Simulation summary

r2SCAN run on triclinic ordered In0.5Ga0.5BAs2 [P1], neutral Ga vacancy (V(Ga)), vs. pure elements, 32 atoms/cell finished: formation energy = 2.40 eV
r2SCAN run on tetragonal strontium lanthanum tin oxide (Sr2La4Sn3O2) [I4/mmm], neutral H at an interstitial site (H(i)), vs. pure elements, 33 atoms/cell finished: formation energy = 0.22 eV
vdW-DF-C09 run on tetragonal Sc4GeSe3 [I4/mmm], neutral N at an interstitial site (N(i)), vs. pure elements, 32 atoms/cell (remark: doubtful: it includes the strain energy of another functional's geometry) finished: formation energy = -0.75 eV
LDA run on tetragonal cobalt palladium selenide (Co4PdSe8) [I-4m2], neutral Se vacancy (V(Se)) (4-fold site), vs. pure elements, 26 atoms/cell (remark: doubtful: it includes the strain energy of another functional's geometry) finished: formation energy = 2.75 eV
HSE06 run on monoclinic Sr2ScSbO6 [C2/m], neutral O vacancy (V(O)) (5-fold site), vs. pure elements, 30 atoms/cell (remark: doubtful: it includes the strain energy of another functional's geometry) finished: formation energy = 4.38 eV
r2SCAN run on double perovskite Bi2MnNiO6 [P2_1/c], neutral F at an interstitial site (F(i)), vs. pure elements, 40 atoms/cell finished: formation energy = 0.59 eV
r²SCAN+D3(BJ) run on triclinic intermetallic Ca3Ag4Al7 [P-1], neutral Ag on the Al site (Ag(Al)) (6-fold site), vs. pure elements, 28 atoms/cell finished: formation energy = 0.06 eV
r²SCAN+SOC run on orthorhombic intermetallic Sr2Ga3 [Cmcm], neutral H at an interstitial site (H(i)), supercell of 50 atoms, under strontium-rich conditions (remark: doubtful: it includes the strain energy of another functional's geometry) finished: formation energy = -0.27 eV
r²SCAN+rVV10 run on Ti4GaAlN2 [P-6m2], neutral Ti vacancy (site 1 of 2), 32-atom cell, from the pure elements (remark: doubtful: it includes the strain energy of another functional's geometry) finished: formation energy = 3.74 eV
r2SCAN run on monoclinic barium copper hafnium sulfide (Ba2Cu2HfS5) [C2/m], neutral S vacancy (V(S)) (next to 2 Cu), vs. pure elements, 30 atoms/cell finished: formation energy = 3.82 eV
PBEsol run on tetragonal intermetallic BaAg2Al2 [P4/nmm], neutral Ag vacancy (V(Ag)) (4-fold site), vs. pure elements, 30 atoms/cell finished: formation energy = 0.57 eV
r2SCAN run on tetragonal intermetallic BaMn2Sn2 [I4/mmm], neutral Sn vacancy (V(Sn)), vs. pure elements, 25 atoms/cell (remark: doubtful: it includes the strain energy of another functional's geometry) finished: formation energy = 2.65 eV
r²SCAN+rVV10 run on 2H-AgNiO2 [P63/mmc], neutral O vacancy, 32-atom cell, from the pure elements (remark: doubtful: it includes the strain energy of another functional's geometry) finished: formation energy = 2.29 eV
r²SCAN+SOC run on monoclinic intermetallic AuAg6In2 [C2/m], neutral Ag on the In site (Ag(In)), vs. pure elements, 36 atoms/cell (remark: doubtful: it includes the strain energy of another functional's geometry) finished: formation energy = 0.27 eV
r2SCAN run on tetragonal intermetallic WRh6Sn [P4/mmm], neutral W vacancy (V(W)), vs. pure elements, 32 atoms/cell finished: formation energy = 3.77 eV
r²SCAN+SOC run on orthorhombic intermetallic Pd5AuAg2 [Pbam], neutral Au on the Pd site (Au(Pd)) (site 1 of 3), vs. pure elements, 32 atoms/cell (remark: doubtful: it includes the strain energy of another functional's geometry) finished: formation energy = -0.14 eV
PBEsol run on hexagonal magnesium silicide [P-62m], neutral Si vacancy (V(Si)) (site 1 of 2), supercell of 54 atoms, under magnesium-rich conditions finished: formation energy = 0.79 eV
r²SCAN+D3(BJ)-ATM run on orthorhombic zirconium niobium boride (ZrNbB2) [Amm2], neutral Zr vacancy (V(Zr)), vs. pure elements, 28 atoms/cell finished: formation energy = 5.43 eV
r2SCAN run on orthorhombic Si2CGe [Pmc2_1], neutral C vacancy (V(C)) (site 2 of 2), vs. pure elements, 32 atoms/cell finished: formation energy = 1.00 eV
HSE06 run on triclinic In5AlAs2Sb4 [P1], neutral Sb vacancy (V(Sb)) (site 4 of 4), vs. pure elements, 36 atoms/cell (remark: doubtful: it includes the strain energy of another functional's geometry) finished: formation energy = 3.36 eV
PBEsol run on orthorhombic titanium tungsten molybdenum boride (Ti3WMo2B4) [Amm2], neutral Mo vacancy (V(Mo)), vs. pure elements, 30 atoms/cell finished: formation energy = 4.83 eV
AM05 run on cubic intermetallic MgLaRh4 [F-43m], neutral Rh on the La site (Rh(La)), vs. pure elements, 24 atoms/cell finished: formation energy = 2.84 eV
PET-OMAD-S (machine-learned potential) run on triclinic indium gallium aluminum antimonide (In3Ga3AlSb7) [P1], neutral In interstitial (In(i)), vs. pure elements, 28 atoms/cell finished: formation energy = 1.17 eV
r²SCAN+D3(BJ) run on rhombohedral GaGeSe [R-3m], neutral Ga vacancy (V(Ga)), vs. pure elements, 24 atoms/cell finished: formation energy = 2.73 eV